Simulation summary

1. amorphous Si3N4 with 4.3 NH2 and 4.3 NH per nm², reaction N-H* + SiMe3(OMe) → N-SiMe3* + MeOH (SiMe3(OMe) = methoxytrimethylsilane), 1.16 nm² cell: HSE06-D3(BJ)//r²SCAN+rVV10 (remark: not checked against measurements; its edge-sharing tetrahedra may be unusually reactive; one patch of a glass that a learned potential made; the slab has a lower form) reaction energy to the adsorbed products, relative to the separated reactants -0.41 eV, reaction energy from the separated reactants to the separated products -0.02 eV, energy cost of desorbing the volatile by-product 0.39 eV
2. clean (111) surface of Pt, reaction Ru(dmbd)(CO)3 → Ru(dmbd)(CO)2* + CO* (dissociative adsorption; dmbd = 2,3-dimethylbutadiene), 1.07 nm² cell: r²SCAN+rVV10 (remark: this method missed its lab check on barriers; its electronic state is in doubt) barrier height referenced to the adsorbed state 0.09 eV, apparent activation energy (TS relative to the separated reactants) -3.00 eV, ΔE‡_rev 0.74 eV
3. amorphous InGaZnO4 of low density (5.24 g/cm³), hydroxyl's O at interstitial H (charge +1): r²SCAN with half a core hole (remark: such values missed their lab check; a learned potential made the glass; some sites aren't minima in HSE06; some sites include a lasting rearrangement of the glass) change in centroid energy of an atom's O K-edge absorption on introducing the defect, average of 16 sites 1.29 eV, O K-edge XAS center-of-mass shift relative to the same atom with no defect (bottom of the range over 16 sites) 0.87 eV, O K-edge absorption centroid shift relative to the same atom without the defect, maximum over 16 sites 1.73 eV, variability (1 SD) of the shift in the intensity-weighted mean energy of the O K-edge absorption across 16 sites 0.21 eV, first-moment (centroid) shift ΔE of the O K-edge absorption versus the same atom in the defect-free host, mean for the 3 sites coordinated to 1 Ga and 1 Zn 1.21 eV, first-moment (centroid) shift ΔE of the O K-edge absorption versus the same atom in the defect-free host, mean for the 3 sites coordinated to 2 In and 1 Zn 1.24 eV
4. freestanding ZrO2 membrane with (010) faces and 2 cation layers, derived from the centrosymmetric Pbcn polymorph, indexed on a 5.0 × 5.6 × 5.2 Å cell, bare: HSE06 on r²SCAN+rVV10 geometries (remark: not checked against measurements; the Pbcn crystal isn't quite a minimum; the film left that phase as it relaxed, and what it became depends on the search) slab energy in excess of the bulk crystal divided by the total area of both surfaces 1.131 J m⁻², ΔE_tot w.r.t. the bulk P21/c phase 1032.1 meV per cation, absolute vacuum-level difference between the two surfaces 0.00 eV